revPBE+D3 predicts that the (010) face of GeSi$_{2}$N$_{4}$ (P2$_{1}$/m) (5.9 Å film) (remark: doubtful: it includes the strain energy of another functional's geometry) has a surface energy per unit area of 2.61 J/m2.

rev-vdW-DF2 predicts that the (100) face of In$_{6}$Al (C2/m) (17.5 Å film) has a work function φ of 4.08 eV.

LDA gives Ag2PbSiS4 (Aem2, No. 39) (remark: doubtful: it includes the strain energy of another functional's geometry) a formation energy of -0.35 eV atom⁻¹.

PBEsol gives the (10-10) face of silver monochloride (P6$_{3}$mc) (10.9 Å film) a valence band maximum below the vacuum level of 6.42 eV. In the lab, AgCl (Fm-3m) shows an ionisation energy of 7.55 eV (UPS).

r²SCAN gives the (100) face of FeCoB$_{2}$ (I-4m2) (5.8 Å film) (remark: doubtful) a work function φ of 4.79 eV.

PBE+D3(BJ) gives neutral F at an interstitial site (F$_{\mathrm{i}}$) in SnSSe (P3m1) (24-atom cell, from the pure elements) a defect formation enthalpy ΔH$_{f}$ of -1.42 eV.

SevenNet-l3i5 (machine-learned potential) predicts that the (110) face of V$_{2}$CrFe (P4/mmm) (4.0 Å film) has a surface energy per unit area of 2.61 J/m2.

r²SCAN gives O substituting for N (next to 2 Ti and 4 Zr) in ZrTiN (Cmmm) (25% O) a D(E) averaged from about 0.4 eV below to about 0.4 eV above E$_{F}$ of 0.502 states/eV per atom.

PBE0@PBE gives the (101) surface of MgZnO2 (I41/amd) (7.7 Å film) an electron affinity of 3.43 eV.

r²SCAN gives the (100) face of ordered Sc$_{0.6}$In$_{0.4}$N (C2/m) (18.4 Å film) an electron affinity of 5.16 eV.

PBE gives neutral Si on the Ta site (Si$_{\mathrm{Ta}}$) in Ta$_{2}$NbSi$_{6}$ (C222) (36-atom cell) a mean outward NN displacement Δr around the defect of 0.002 angstrom and a largest displacement of a host atom of 0.246 angstrom.

RPBE+D3 predicts that a neutral S vacancy (V$_{\mathrm{S}}$) (site 2 of 3) in a sheet of ordered As$_{2}$S$_{1.5}$Se$_{1.5}$ (30-atom cell) (remark: doubtful) has a valence band maximum below the vacuum level of 4.96 eV.